Computed values

| formula | symmetry | system | functional | remark | result |
|---|---|---|---|---|---|
| α-quartz SiO2 | P3221 | C on O's site next to N on O's site, charge 0, spin 1/2, about C1 symmetry, nucleus: Si with 3 O at 1.62 to 1.64 Å and 1 C at 1.86 Å, 1.86 Å from the atom with the most spin | DD-PBE0 on HSE06 geometries | the isotropic part lacks core polarization | ²⁹Si a_iso 51.3 MHz; A_dip(²⁹Si) (A∥ = A_iso + 2A_dip) -1.74 MHz |
| reaction Ir(EtCp)(CO)2(g) + 1/2 O3(g) → Ir(s) + cyclo[C(CHCH3)CHCHCHCH](g) + 2 CO(g) + 1/2 O2(g) + 1/2 H2O(g) | - | - | r²SCAN+rVV10//rev-vdW-DF2 | this method missed its lab check, putting depositions too far uphill | reaction energy (electronic) 0.48 eV; reaction free energy at 200 °C with each gas at 1 bar -1.51 eV; reaction free energy at 300 °C with each gas at 1 bar -1.89 eV; reaction free energy at 400 °C with each gas at 1 bar -2.26 eV |
| dissociative electron ionisation of isolated RuCl2(CO) (products: RuCl2, CO⁺, 2 e⁻) | - | - | CCSD(T)//ωB97X-D3(BJ) | not checked against measurements | 0 K thermochemical limit for the reaction 15.19 eV |
| bare (111) face of copper | - | full inhibitor layer of 1-octanethiol (bound by OctSH → C8H17S* + ½ H2), 1.48 nm² cell, 6.1 molecules per nm² | r²SCAN+rVV10 | - | mean d(S-Cu) of the bonds to the surface 2.31 angstrom; mean qB of the largest adsorbed fragment of each molecule -0.42 e; change in cell dipole moment relative to the uninhibited surface, positive with the positive end outward 1.63 e Å |